- HfTa2Sn3 (Fmmm): r²SCAN density 11.69 g/cm^3, energy above the convex hull of competing phases 58 meV atom⁻¹, cohesive energy (E_coh) 5.45 eV atom⁻¹, total density of states (TDOS) at E_F 0.39 per eV per atom